Calculated properties

ZnZr6Hf (space group Pm-3, #200) / r2SCAN / number of 5d electrons per hafnium atom in filled states 3.0 / occupied Hf 5d band center relative to the Fermi level -1.21 eV / number of 4d electrons per zirconium atom in filled states 3.2 / occupied Zr 4d band center relative to the Fermi level -1.19 eV / number of 3d electrons per zinc atom in filled states 9.9 / occupied Zn 3d band center relative to the Fermi level -6.78 eV
Ba2MgV2Si4O14 (space group P1) / r2SCAN+U / fully spin-polarised energy range at the top of the valence band 2.65 eV / width of the fully spin-polarized energy window above the CBM 1.10 eV